compound	symmetry	case	method	remark	E_surf [J m⁻²]
Zr2MoAu	P4/mmm	(110) surface, 7.2 Å film	SCAN+rVV10	doubtful: it includes the strain energy of another functional's geometry	2.11
ZrTiN	Pmn21	(100) surface, 4.7 Å film	MACE-MPA-0 (machine-learned potential)	-	2.12
(11-20)-oriented VMoC surface	P3m1, No. 156	7.4 Å thick film	LDA	doubtful: it includes the strain energy of another functional's geometry	3.80
(110)-oriented Sc2ZnAl surface	P4/mmm, No. 123	4.7 Å thick film	PET-MAD-S 1.6 (machine-learned potential)	-	1.46